First-principles data

Within SCAN, CrMnB8 [P2/m, #10] is found to have a net magnetic moment μ of 0.1 μ_B/atom.